DFT results

wurtzite AlN (P63mc), Cd on Al's site, charge 0, spin 1/2, about C3v symmetry, nucleus: N with 3 Al at 1.90 Å and 1 Cd at 2.26 Å, with the most spin by DD-PBE0 on HSE06 geometries -> ¹⁴N Fermi contact hyperfine constant 15.8 MHz, nitrogen-14 anisotropic hyperfine parameter (A∥ − a)/2 28.1 MHz, ¹⁴N quadrupole coupling constant e²qQ/h 5.18 MHz, Voronoi spin population of the atom 0.578 electrons
c-BN, H(i)-O(N) associate, charge +1, spin 1/2, about C3v symmetry, nucleus: N with 4 B at 1.54 to 1.57 Å, 4.54 Å from the atom with the most spin, mean of 3 alike by DD-PBE0 on HSE06 geometries (remark: this charge is never the stable one) -> ¹⁴N Fermi contact hyperfine constant 3.52 MHz, nitrogen-14 anisotropic hyperfine parameter (A∥ − a)/2 0.49 MHz, ¹⁴N quadrupole coupling constant e²qQ/h -0.18 MHz, Voronoi spin population of the atom 0.008 electrons